Computed values

crystal, symmetry, system, method, remark, surface energy [J/m2]
Sc4IrCoNi2, R-3m, "(11-20) surface, 6.6 Å film", r2SCAN+rVV10, -, 1.91
(100) orthorhombic BaSbO2Cl surface, Cmcm, 5.8 Å film, MACE-MPA-0+D3(BJ) (machine-learned potential), -, 0.92
(10-11) hexagonal Hf2S surface, P6_3/mmc, 5.6 Å film, PET-OMat-S (machine-learned potential), -, 1.62
(10-10) hexagonal FePt5 surface, P-62m, 8.2 Å film, r2SCAN, -, 2.14
(110) tetragonal V2MoRu3 surface, P4/mmm, 8.2 Å film, LDA, doubtful: it includes the strain energy of another functional's geometry, 3.13
Mg3Ag3Zn2, Immm, "(100) surface, 8.3 Å film", PET-OMat-S (machine-learned potential), -, 0.91
(010) monoclinic TlCuTiTe3 surface, P2_1/m, 5.8 Å film, r2SCAN, -, 0.41
(11-20) rhombohedral Hg3ZnSe2Te2 surface, R3m, 6.6 Å film, PBEsol, -, 0.18
(001) monoclinic Au3Ag4Sn2 surface, C2/m, 16.7 Å film, r2SCAN+SOC, doubtful: it includes the strain energy of another functional's geometry, 0.94
(100) tetragonal Ir5Rh4 surface, I4/mmm, 8.1 Å film, HSE06, doubtful: it includes the strain energy of another functional's geometry, 2.81
CoGa2, Cmcm, "(001) surface, 12.1 Å film", r2SCAN, -, 1.50
(100) tetragonal Co2B surface, I4/mcm, 4.9 Å film, CHGNet 0.3.0 (machine-learned potential), -, 2.25